Computed values

[ωB97M-V/SMD//B3LYP-D4] wet-etch step in which HCl in water breaks the Al-As bond of the AlAs cluster model Al(OH)2(H2O)-AsH2, direct mechanism with no adduct intermediate, 3 additional explicit waters, preformed etchant complex at 1 mol/L (remark: this method missed its lab check; the metal has fewer neighbors than in many solids, so may react far more easily than its film; the metal may hold too few waters; ωB97M-V's barriers on metals are below measured ones): gas-phase electronic part of the Gibbs energy barrier at 25 °C = 148.0 kJ/mol, continuum solvation part of the Gibbs energy barrier at 25 °C = -88.8 kJ/mol, zero-point part of the Gibbs energy barrier at 25 °C = -12.1 kJ/mol, thermal enthalpy part of the Gibbs energy barrier at 25 °C = -2.7 kJ/mol, entropic (-TΔS) part of the Gibbs energy barrier at 25 °C = 6.3 kJ/mol
[PBEsol ΔSCF on r2SCAN geometries] diamond (C), As-Be pair (As(C)–Be(C)), charge -1, atom: C with 3 C at 1.50 to 1.52 Å and 1 Be at 1.61 Å, 1.6 Å from the defect (remark: such values missed their lab check; one k-point can split like atoms by about 0.3 eV): core-level C 1s binding-energy shift (relative to the perfect crystal) = -3.04 eV
[HSE06 on r2SCAN geometries] amorphous ternary oxide containing gallium and zinc in a mole ratio of 1 to 2, O atom (bonded to 1 Ga and 2 Zn; 3.03 Å from the defect) at interstitial H (charge -1; as H on metal; nearest metals Ga at 1.6 Å, Ga at 2.4 Å, Zn at 3.0 Å, Zn at 3.2 Å and Zn at 3.3 Å) (remark: such values missed their lab check; a learned potential made the glass; usually not the lowest form at this charge; includes a lasting rearrangement of the glass): quadrupole coupling C_Q of ¹⁷O = 4.66 MHz
[HSE06 on r2SCAN geometries] amorphous ternary oxide containing indium and gallium in a mole ratio of 2 to 1, In atom (bonded to 6 O; 3.77 Å from the defect) at an O vacancy (charge 0; the missing O was bonded to 2 In and 1 Ga; nearest metals Ga at 1.6 Å, In at 2.0 Å, In at 2.6 Å, In at 3.1 Å and In at 3.4 Å) (remark: such values missed their lab check, which had only other elements; a learned potential made the glass): quadrupole coupling C_Q of ¹¹⁵In = 227 MHz
[r2SCAN ΔSCF on r2SCAN+rVV10 geometries] bare, unpassivated (1-102) surface of the α polymorph of Al2O3, surface O atom (bonded to H and 3 Al; donating an H bond to O; 0.1 Å above the adsorbate-free surface's top heavy atom) beside reacted acetylacetone (enol) (split into C5H7O2 (on Al) and H (on O)), surface coverage 0.82 nm⁻² (remark: other products may be lower): core-level O 1s binding energy (from the vacuum level of the adsorbate-free surface, calibrated to one measured line) = 538.00 eV, core-level O 1s binding-energy shift (relative to the substrate's own line) = 1.98 eV, initial-state part of the O 1s shift (relative to the substrate's own line) = 1.39 eV, final-state (screening) part of the O 1s shift (relative to the substrate's own line) = 0.59 eV
[RPBE] individual Os atom on the (100) surface of Ni (remark: the same calculation in r2SCAN+rVV10 missed its lab check on metal adatoms): adsorption energy from the free atom (negative if bound) = -5.281 eV
[HSE06 hybrid DFT] 4H-SiC (space group P63mc), B on C's site next to Mg on Si's site, 4H polytype, charge 0, spin 1/2, on the hexagonal site of Si and the quasi-cubic site of C, about C1 symmetry, nucleus: B with 3 Si at 1.93 Å and 1 Mg at 2.29 Å, part of the defect, 3.6 Å from the atom with the most spin (remark: this charge is never the stable one): quadrupole coupling eQVzz/h of ¹¹B = 5.40 MHz, field-gradient asymmetry η = 0.05, net spin on the atom (in its Voronoi cell) = 0.009 electrons, net p spin on the atom (in its PAW sphere) = 0.010 electrons
[detailed balance with unit sticking on rev-vdW-DF2] HfCpCl3 adsorbed on Hf/N-terminated HfN(100) (remark: this method missed its lab check on binding energies): log10 of the desorption rate constant in s⁻¹ (200 °C) = -17.2, log10 of the desorption rate constant in s⁻¹ (300 °C) = -10.9, log10 of the desorption rate constant in s⁻¹ (400 °C) = -6.5
[ωB97M-V/C-PCM//B3LYP-D4] the aqueous cleavage of the Si-N bond of Si(OSiH3)(NH2)2-NHSiH3 (a cluster model of silicon oxynitride) by OH⁻ with N(CH3)4⁺, 3 further explicit waters, etchant at 1 mol/L, its parts already together, associative path (remark: this method missed its lab check; probably overstates the barrier, as another protonated group would leave first; ωB97M-V's Si-N barriers are far below those from measured etch rates): Gibbs energy barrier at 25 °C (largest rise from the reactants or any minimum reached first, even off the path) = 64.3 kJ/mol, log10 of the Eyring rate per bond in s⁻¹ (25 °C, 1 mol/L of preassociated etchant) = 1.5
[optB88-vdW//rev-vdW-DF2] Al(N(CH3)2)2I on D023-ZrAl3(110), Al-terminated (remark: the same calculation in rev-vdW-DF2 missed its lab check on binding energies; some starts fell apart, so it may be short-lived): harmonic free energy of adsorption at 10 Pa (200 °C) = -1.49 eV, harmonic free energy of adsorption at 10 Pa (300 °C) = -1.16 eV, harmonic free energy of adsorption at 10 Pa (400 °C) = -0.84 eV
[rev-vdW-DF2] amorphous SiO2 with 4.1 OH per nm², band of the Si-O stretch of OH bonded to Si (mixed with the motion of the slab's own bonds; the lower in wavenumber of 2 such; 4 modes per cell) at the reacting site before the step O-H* + SiMe3(NMe2) → O-SiMe2(NMe2)* + CH4, 1.5 nm² cell (remark: one small patch, and a learned potential made the glass): mean length of the stretching bonds = 1.635 Å
[rev-vdW-DF2] the reaction SiHOC(CF3)(CHC(CF3)(O))* → hfac* + SiH* on Rh(100), hfac: hexafluoroacetylacetonate (remark: not checked against measurements): reaction energy (each species adsorbed separately) = -0.45 eV